WReS4 (P-6m2)
functional: r²SCAN+rVV10
density of states within about 0.2 eV of the Fermi energy: 0.565 states/eV per atom